First-principles data

[LAK with a full core hole on r²SCAN geometries] InGaZnO4 with an amorphous structure, O atom (neighbours Ga at 1.82 Å (which has 5 O), In at 2.03 Å (6 O), Zn at 2.25 Å (5 O)), quenched, defect-free, sample ID 5, 1 eV broadening applied, energy calibrant: measured ZnO peak (remark: such values missed their lab check; a learned potential made the glass): photon energy at which the O K-edge absorption cross section first reaches 0.25 Mb = 531.41 eV, center of mass of the O K-edge XAS spectrum between 528 and 548 eV = 538.52 eV, O K-edge XAS peak position (1st of 2 peaks) = 534.0 eV, O K-edge absorption peak energy (2nd of 2 peaks) = 539.0 eV